Calculated properties

Ba3WO6 in R-3
functional: r²SCAN
crystal density: 6.77 g/cm3
energy relative to competing phases: 31 meV atom⁻¹
energy of cohesion: 6.02 eV atom⁻¹

triclinic Cs₃O₃Rh in #2
functional: r²SCAN
crystal density: 5.49 g/cm3
energy of cohesion: 3.50 eV atom⁻¹

Fe2OF4·2H2O in Cmce
functional: r²SCAN+U
crystal density: 3.13 g/cm3
energy relative to competing phases: 64 meV atom⁻¹

hexagonal BeO in #186
functional: r²SCAN
crystal density: 3.03 g/cm3
energy relative to competing phases: -2960 meV atom⁻¹
energy of cohesion: 6.29 eV atom⁻¹
experimental value: BeO (hexagonal, P63mc): cohesive energy 6.07 eV per atom (atomization enthalpy at 298 K, thermochemical cycle); BeO (α, P63mc): density 3.008 g/cm³ (99.5% BeO ceramic)

zinc-blende BeS in F-43m
functional: r²SCAN
crystal density: 2.36 g/cm3
energy relative to competing phases: -1222 meV atom⁻¹
energy of cohesion: 4.60 eV atom⁻¹
experimental value: density 2.36 g/cm³ (cubic, 298 K), cohesive energy 824 kJ/mol (heats of formation)

cubic IK₂LaO₆ in #225
functional: PBE
crystal density: 4.64 g/cm3
energy relative to competing phases: -66 meV atom⁻¹
energy of cohesion: 4.27 eV atom⁻¹

NiAs-type MnSe in #194
functional: r²SCAN+rVV10
crystal density: 5.72 g/cm3
energy relative to competing phases: -158 meV atom⁻¹
energy of cohesion: 4.01 eV atom⁻¹
experimental value: MnSe (Fm-3m): density 5.55 g/cm³ (288 K); MnSe (α, Fm-3m): cohesive energy 697.9 kJ/mol (0 K, mass spectrometry)

calcite-type AlBO₃ in #167
functional: PBE
crystal density: 3.49 g/cm3
energy relative to competing phases: 33 meV atom⁻¹
energy of cohesion: 6.49 eV atom⁻¹

orthorhombic ordered La₂Sn₄.₅Ge₀.₅ in #38
functional: r²SCAN
crystal density: 7.18 g/cm3
energy relative to competing phases: 20 meV atom⁻¹
energy of cohesion: 4.12 eV atom⁻¹
total density of states (TDOS) at E_F: 0.37 per eV per atom

rhombohedral FeV₃Zr₂ in #166
functional: r²SCAN
crystal density: 6.71 g/cm3
energy of cohesion: 5.06 eV atom⁻¹
total density of states (TDOS) at E_F: 0.80 per eV per atom

triclinic Ag₄Cr₃K₂O₁₂ in #1
functional: PBEsol
crystal density: 4.35 g/cm3

orthorhombic H₅NSr₂ in #44
functional: r²SCAN
crystal density: 2.18 g/cm3
energy relative to competing phases: 106 meV atom⁻¹
energy of cohesion: 3.06 eV atom⁻¹

chalcopyrite AgAlS₂
functional: r²SCAN
crystal density: 3.89 g/cm3
energy of cohesion: 4.01 eV atom⁻¹
experimental value: density 3.94 g/cm³ (chalcopyrite)

hexagonal Co₂Ga₉Sr in #191
functional: r²SCAN
crystal density: 6.75 g/cm3
energy relative to competing phases: 4 meV atom⁻¹
energy of cohesion: 3.38 eV atom⁻¹
total density of states (TDOS) at E_F: 0.13 per eV per atom

monoclinic KPSe₅Ti in #12
functional: r²SCAN+rVV10
crystal density: 3.87 g/cm3
energy relative to competing phases: -8 meV atom⁻¹
energy of cohesion: 3.75 eV atom⁻¹

RbVF4 in Cmcm
functional: r²SCAN+U
crystal density: 3.58 g/cm3
energy relative to competing phases: 7 meV atom⁻¹

orthorhombic Co₅H in #20
functional: r²SCAN
crystal density: 8.92 g/cm3
energy of cohesion: 4.28 eV atom⁻¹
total density of states (TDOS) at E_F: 0.64 per eV per atom

quartz (O₂Si) in #152
functional: r²SCAN
crystal density: 2.63 g/cm3
energy relative to competing phases: -390 meV atom⁻¹
energy of cohesion: 6.47 eV atom⁻¹
experimental value: density 2.7 g/cm³ (quartz, 298 K), cohesive energy 446 kcal/mol, or 6.45 eV per atom (quartz, 298 K)

tetragonal Cr₂O₆Ti in #136
functional: r²SCAN+U
crystal density: 4.66 g/cm3
energy relative to competing phases: 51 meV atom⁻¹
total density of states (TDOS) at E_F: 0.19 per eV per atom

triclinic Cl₂NbSSe in #2
functional: vdW-DF3-opt2
crystal density: 4.02 g/cm3
energy relative to competing phases: 0 meV atom⁻¹

triclinic B₂O₃ in #1
functional: r²SCAN
crystal density: 3.13 g/cm3
energy relative to competing phases: 21 meV atom⁻¹
energy of cohesion: 6.70 eV atom⁻¹
experimental value: B2O3 (amorphous): density 1.8 g/cm³; B2O3 (phase not stated): cohesive energy 6.18 eV per atom

AgMo2O6 in P4/mmm
functional: r²SCAN
crystal density: 5.81 g/cm3
energy relative to competing phases: 80 meV atom⁻¹
energy of cohesion: 5.22 eV atom⁻¹
total density of states (TDOS) at E_F: 0.17 per eV per atom

Ti2CP in P63/mmc
functional: r²SCAN
crystal density: 4.57 g/cm3
energy relative to competing phases: 20 meV atom⁻¹
energy of cohesion: 6.22 eV atom⁻¹
total density of states (TDOS) at E_F: 0.61 per eV per atom

double perovskite Ba₂MnMoO₆ in #225
functional: r²SCAN
crystal density: 6.32 g/cm3
energy relative to competing phases: -21 meV atom⁻¹
energy of cohesion: 5.68 eV atom⁻¹